Calculated properties

formula, space group, case, functional, remark, ionization energy [eV], experimental value
Si5C, I-4m2, "(100) surface, 3.6 Å film, hydrogen-capped", PBE, -, 4.27, -
hexagonal MoSeTe, #186, "nanosheet, 2 ML", r2SCAN, doubtful, 5.68, -
MgHf2O5, Cmcm, "(001) surface, 5.2 Å film", PBEsol, -, 5.48, -
MgTa2O6, P42/mnm, "(001) surface, 13.8 Å film", PBEsol, -, 7.47, -
wurtzite magnesium selenide, #186, "(11-20) slab, film thickness 6.3 Å", PW91, -, 5.99, -
B2AsSb, P3m1, "(11-20) surface, 5.3 Å film", LAK, -, 5.36, -
germanium arsenide (GeAs), -, nanosheet, HSE06, -, 5.63, -
hexagonal indium monotelluride (InTe), #194, "nanosheet, 2 ML", HSE06@PBE, -, 5.31, -
cubic cadmium oxide (CdO), #225, "(0 0 1) slab, film thickness 14.1 Å", r²SCAN+D3(BJ), -, 4.97, -
monoclinic In5GaSe6, #8, "nanosheet, 2 ML", HSE06@PBE, doubtful, 5.91, -
chalcopyrite silver gallium sulfide, #122, "(1 1 0) slab, film thickness 14.0 Å", PBE0@PBE, -, 7.17, -
monoclinic ordered Ge0.5Si0.5O2, #4, "(0 0 1) slab, film thickness 21.1 Å", LDA, -, 8.07, -
tetragonal ordered Sn0.25Si0.25Ge0.5, #122, "(1 1 0) slab, slab thickness 8.3 Å, H-passivated", LDA, -, 4.67, -
monoclinic ordered W0.5Mo0.5Te2, #8, "nanosheet, 2 ML", r²SCAN+D3(BJ), doubtful, 4.94, -
wurtzite gallium antimonide, -, "(10-10) slab, film thickness 7.5 Å", PBEsol, -, 4.56, GaSb (F-43m): ionisation energy = 4.91 eV
rhombohedral ScZnInO4, #160, "(11-20) slab, film thickness 8.6 Å", PBE, -, 5.38, -